First-principles data

PbSnTe2 (P4/mmm), Sb substituting for Te (next to 2 Pb and 4 Sn), 1 in 16 | vdW-DF2 (remark: doubtful: it includes the strain energy of another functional's geometry) | substitution energy 1.41 eV
ThB12 (Fm-3m), (001) surface, 3.8 Å film | DFT-r2SCAN | specific surface energy 3.39 J/m^2
cubic Li₂PtGa (F-43m, No. 216), (1 1 0) surface, 4.2 Å film | DFT-PBE | density of states within about 0.2 eV of the Fermi energy 0.332 states/eV per atom
corundum V₂O₃ (R-3c, No. 167), (0001) surface, 9.5 Å film | RPBE (remark: doubtful: it includes the strain energy of another functional's geometry) | specific surface energy 1.31 J/m^2
cubic ordered Zn₀.₂₅Cd₀.₇₅Te (P-43m, No. 215) | DFT (LDA) | ω_max(Γ) of the simulation cell 173.2 cm-1 | energy of mixing ΔE_mix (reference states: CdTe and ZnTe, both in space group F-43m) 6.361 meV/atom
SnPtTe₄, film, in (110) orientation,, about 11 Å thick ({100} on the underlying cubic axes) | DFT-PBEsol | electron affinity (EA) 4.79 eV
monoclinic ordered Al₀.₅In₀.₅B₅As₆ (Cm, No. 8) | DFT-PBE | average volume per atom 15.9 A^3/atom
monoclinic Mo₆CoNiB₆ (C2/m, No. 12) | DFT-PBEsol | average volume per atom 10.1 A^3/atom
trigonal Ir₂ZnSi₂ (P-3m1, No. 164), (0001) surface, 5.5 Å film | PET-MAD-S 1.6 (machine-learned potential) | specific surface energy 1.39 J/m^2
cubic ordered Mg₀.₂₅Cd₀.₇₅O (Pm-3m, No. 221) | revTPSS | average volume per atom 12.6 A^3/atom
orthorhombic AgCu₃O₂ (Cmce, No. 64) | DFT (LDA) (remark: doubtful) | theoretical E_gap 0.46 eV
orthorhombic KCuS₂ (Cmcm, No. 63), (1 0 0) surface, 8.1 Å film | DFT-PBEsol | E_vac − E_VBM 4.72 eV